Compound & Symmetry & Method & Result \\
\hline
hexagonal CaYPd$_6$ & P-6m2 & r²SCAN & states at the Fermi level per eV per atom of its element (Ca 3d) 0.18; states at the Fermi level per eV per atom of its element (Y 4d) 0.42; states at the Fermi level per eV per atom of its element (Pd 4d) 0.30 \\
V2Cr2Mn & Cmcm & r²SCAN & states at the Fermi level per eV per atom of its element (V 3d) 0.59; states at the Fermi level per eV per atom of its element (Cr 3d) 0.26; states at the Fermi level per eV per atom of its element (Mn 3d) 0.29 \\
rhombohedral SrPdAuZn & R3m & r²SCAN & states at the Fermi level per eV per atom of its element (Sr 4d) 0.37; states at the Fermi level per eV per atom of its element (Pd 4d) 0.14; states at the Fermi level per eV per atom of its element (Au 5d) 0.053; states at the Fermi level per eV per atom of its element (Zn 3d) 0.008 \\
Ca3P & Pnma & r²SCAN+rVV10 & states at the Fermi level per eV per atom of its element (Ca 3d) 0.25; states at the Fermi level per eV per atom of its element (P 3p) 0.065 \\
monoclinic Sc$_4$NCl$_5$ & C2/m & r²SCAN & states at the Fermi level per eV per atom of its element (Sc 3d) 0.32; states at the Fermi level per eV per atom of its element (N 2p) 0.011; states at the Fermi level per eV per atom of its element (Cl 3p) 0.011 \\
tetragonal MnPt$_7$Sb$_2$ & I4/mmm & r²SCAN & states at the Fermi level per eV per atom of its element (Mn 3d) 0.26; states at the Fermi level per eV per atom of its element (Pt 5d) 0.36; states at the Fermi level per eV per atom of its element (Sb 5s) 0.062; states at the Fermi level per eV per atom of its element (Sb 5p) 0.36 \\
tetragonal TiTaPt$_2$ & P4/mmm & r²SCAN & states at the Fermi level per eV per atom of its element (Ti 3d) 0.95; states at the Fermi level per eV per atom of its element (Ta 5d) 0.99; states at the Fermi level per eV per atom of its element (Pt 5d) 0.24 \\
monoclinic TiNbS$_4$ & P2/m & r²SCAN+rVV10 & states at the Fermi level per eV per atom of its element (Ti 3d) 0.66; states at the Fermi level per eV per atom of its element (Nb 4d) 0.93; states at the Fermi level per eV per atom of its element (S 3p) 0.14 \\
tetragonal Ti$_2$Co$_2$Ga & P4/mbm & r²SCAN & states at the Fermi level per eV per atom of its element (Ti 3d) 0.98; states at the Fermi level per eV per atom of its element (Co 3d) 0.75; states at the Fermi level per eV per atom of its element (Ga 4s) 0.032; states at the Fermi level per eV per atom of its element (Ga 4p) 0.41 \\
orthorhombic Tm$_2$Ni$_2$Al & Immm & r²SCAN & states at the Fermi level per eV per atom of its element (Tm 5d) 0.48; states at the Fermi level per eV per atom of its element (Ni 3d) 0.43; states at the Fermi level per eV per atom of its element (Al 3p) 0.59 \\
cubic Cu$_2$PdIn & F-43m & r²SCAN & states at the Fermi level per eV per atom of its element (Cu 3d) 0.10; states at the Fermi level per eV per atom of its element (Pd 4d) 0.23; states at the Fermi level per eV per atom of its element (In 5s) 0.085; states at the Fermi level per eV per atom of its element (In 5p) 0.48 \\
La6GeP2Te3 & C2/m & r²SCAN+rVV10 & states at the Fermi level per eV per atom of its element (La 5d) 0.60; states at the Fermi level per eV per atom of its element (La 4f) 0.076; states at the Fermi level per eV per atom of its element (Ge 4s) 0.002; states at the Fermi level per eV per atom of its element (Ge 4p) 0.14; states at the Fermi level per eV per atom of its element (P 3p) 0.054; states at the Fermi level per eV per atom of its element (Te 5s) 0.002 \\
orthorhombic Y$_2$Ru$_5$Zn$_5$ & Pmmm & r²SCAN & states at the Fermi level per eV per atom of its element (Y 4d) 0.50; states at the Fermi level per eV per atom of its element (Ru 4d) 1.02; states at the Fermi level per eV per atom of its element (Zn 3d) 0.024 \\
Mg5Zr7 & Cm & r²SCAN & states at the Fermi level per eV per atom of its element (Zr 4d) 0.91 \\
orthorhombic Ba$_3$Mg$_4$Pd$_4$ & Immm & r²SCAN & states at the Fermi level per eV per atom of its element (Ba 5d) 0.61; states at the Fermi level per eV per atom of its element (Pd 4d) 0.097 \\
tetragonal Sc$_3$SiC & P4/mbm & r²SCAN & states at the Fermi level per eV per atom of its element (Sc 3d) 0.76; states at the Fermi level per eV per atom of its element (Si 3p) 0.013; states at the Fermi level per eV per atom of its element (C 2p) 0.028 \\
tetragonal La$_2$Ni$_2$In & P4/mbm & r²SCAN & states at the Fermi level per eV per atom of its element (La 5d) 0.65; states at the Fermi level per eV per atom of its element (La 4f) 0.098; states at the Fermi level per eV per atom of its element (Ni 3d) 0.40; states at the Fermi level per eV per atom of its element (In 5s) 0.045; states at the Fermi level per eV per atom of its element (In 5p) 0.65 \\
hexagonal Ca$_3$PtSn$_3$Ge$_2$ & P-62m & r²SCAN & states at the Fermi level per eV per atom of its element (Ca 3d) 0.20; states at the Fermi level per eV per atom of its element (Pt 5d) 0.34; states at the Fermi level per eV per atom of its element (Sn 5s) 0.11; states at the Fermi level per eV per atom of its element (Sn 5p) 0.29; states at the Fermi level per eV per atom of its element (Ge 4s) 0.069; states at the Fermi level per eV per atom of its element (Ge 4p) 0.27 \\
La2Pd4SnGe3 & P-4m2 & r²SCAN & states at the Fermi level per eV per atom of its element (Ge 4p) 0.57 \\
YNi4Ge & Cmmm & r²SCAN & states at the Fermi level per eV per atom of its element (Y 4d) 0.46; states at the Fermi level per eV per atom of its element (Ni 3d) 0.62; states at the Fermi level per eV per atom of its element (Ge 4s) 0.049; states at the Fermi level per eV per atom of its element (Ge 4p) 0.37 \\
MnTeSe4 & C2/m & r²SCAN+rVV10 & states at the Fermi level per eV per atom of its element (Mn 3d) 0.27; states at the Fermi level per eV per atom of its element (Te 5s) 0.059; states at the Fermi level per eV per atom of its element (Te 5p) 0.043; states at the Fermi level per eV per atom of its element (Se 4p) 0.24 \\
orthorhombic CaAg$_2$Zn & Pnma & r²SCAN & states at the Fermi level per eV per atom of its element (Ca 3d) 0.52; states at the Fermi level per eV per atom of its element (Ag 4d) 0.035; states at the Fermi level per eV per atom of its element (Zn 3d) 0.006 \\
Ca3Ni7Cu2 & R-3m & r²SCAN & states at the Fermi level per eV per atom of its element (Ca 3d) 0.16; states at the Fermi level per eV per atom of its element (Ni 3d) 0.88; states at the Fermi level per eV per atom of its element (Cu 3d) 0.14 \\
monoclinic Ca$_4$Mg$_3$Ir$_2$ & C2/m & r²SCAN & states at the Fermi level per eV per atom of its element (Ca 3d) 0.45; states at the Fermi level per eV per atom of its element (Ir 5d) 0.32 \\